[r2SCAN+rVV10] SF4 on the Ru(0001) surface covered by one monolayer of H occupying fcc threefold hollows, 0.99 intact molecules per nm²: closest-contact distance between adsorbate S and surface Ru atoms not bonded to each other = 3.70 Å, largest-magnitude change in S-F bond length on adsorption (signed) = 0.007 Å